First-principles data

Cs2YLuS4 in P-3m1, trigonal by r2SCAN+D3(BJ)-ATM → static dielectric constant 11
MgZn2Hg2Te5 in Imm2, orthorhombic by DFT (PBEsol) (remark: without LO-TO splitting) → highest zone-center phonon 277 cm-1
HgZnTe2 in I-42d, tetragonal, P = 1.5 GPa by hybrid DFT (HSE06) → lattice constant a 6.292 Å, lattice constant c 12.51 Å, density 6.988 g/cm³, mean distance to the nearest neighbour 2.680 Å, shortest distance from Te to its first shell of neighbours 2.638 Å, longest distance from Te to its first shell of neighbours 2.807 Å
SrPdSi in P63/mmc by DFT (PBEsol) → lowest optical phonon at the zone centre (negative if imaginary) 67.13 cm⁻¹
TiAg2 in P4/nmm, tetragonal by DFT (PBEsol) → lowest optical phonon at the zone centre (negative if imaginary) 61.58 cm⁻¹
Zr2AuAl3 in R-3m, rhombohedral by PET-OMat-S (machine-learned potential) (remark: without LO-TO splitting) → highest zone-center phonon 449 cm-1
Au4Ag2ZnCd in I4/mmm, tetragonal, uniaxial [110] strain of +3%, laterally clamped by r2SCAN+SOC → density of states within about 0.2 eV of the Fermi level 0.285 states/eV per atom
Ba2AlGa3O8 in P1 by hybrid DFT (HSE06) → formation energy -2.5 eV/atom
LaIBr2 in Cmc21, orthorhombic, uniaxial [100] strain of +2%, laterally clamped by CHGNet 0.3.0+D3(BJ) (machine-learned potential) (remark: doubtful: it relaxed to a cell whose proportions differ from the given one's by over 8%; without LO-TO splitting) → highest zone-center phonon 117 cm-1
FePt2Cd in P4/mmm, tetragonal by hybrid DFT (HSE06) → volume 16 Å³/atom
InNi2Si2 in I4/mmm, tetragonal by DFT (r2SCAN) → volume 15 Å³/atom
Al6Si5 in R-3c, rhombohedral by PET-MAD-S 1.6 (machine-learned potential) → formation energy 0.2 eV/atom
Hf4TaW3Si4 in I-42m, tetragonal, -2.25% (001) biaxial strain by DFT (PBEsol) (remark: doubtful) → density of states within about 0.4 eV of the Fermi level 0.449 states/eV per atom
CdIn4P4S in R3m by DFT (PBEsol) → electron effective mass 0.05 m_e
Sr2SiO4 in I4/mmm, tetragonal by mBJ → electron effective mass 0.62 m_e
Hf2SnS2Se4 in P3m1, trigonal, uniaxial [11-20] strain of +2% by HSE06+D3(BJ) → calculated smallest direct gap 1.980 eV, energy relative to the unstrained cell 3.512 meV/atom, uniaxial stress, positive in tension 2.394 GPa